Simulation summary

bare W(110), surface W atom (bonded to H and 10 W; level with the adsorbate-free surface's top heavy atom; one of 2 alike) beside reacted MeSH (split into CH3S (on W) and H (on W)), coverage 0.88 per nm² by r2SCAN+rVV10 (remark: other products may be lower) → W–H bond length 1.90 angstrom, minimum bond distance r_min(W–W) 2.69 angstrom, longest W–W bond length 3.16 angstrom